DFT results

Crystal; Symmetry; System; Theory; Result
PtAl3Cu2Ti4; Amm2; -; EAM (force field); volume 15.9 Å³ per atom
Al3FeZr3Si2(10-10) surface; P-62m; 22.8 Å thick layer; r2SCAN; "mean distance to the nearest neighbour 2.552 Å; distance between the film's outermost nuclei 21.36 Å; shortest distance between two atoms 2.474 Å"
Ga2GeO5; Pnnm; substitutional B impurity at the Ga site (BGa) (5-fold site), substituted fraction x = 1/8; r2SCAN; "computed widest gap near the Fermi level 3.183 eV; computed gap between filled and empty levels 3.183 eV"
Ge3Si13; Pmm2; neutral Li interstitial, 32-atom cell, Ge-rich; PBEsol; defect formation energy 0.05 eV
RuRh2Co2Al5; Cm; -; optB86b-vdW; density of states within about 0.2 eV of the Fermi level 0.195 states/eV per atom
Ba2BiSbO6; C2/m; -; r2SCAN; "onset of strong absorption (10 per μm) 3.287 eV; reflectance at 589 nm 16.05 %; refractive index at 589 nm 2.337; extinction coefficient at 589 nm 0.000; refractive index at 193 nm 2.190; extinction coefficient at 193 nm 0.850"
CaLaPd5P2; P4/mmm; Zr substituting for La, 1 in 4; PBEsol; density of states within about 0.4 eV of the Fermi level 0.303 states/eV per atom
InAsS3; -; sheet; vdW-DF3-opt2; ionization potential 6.08 eV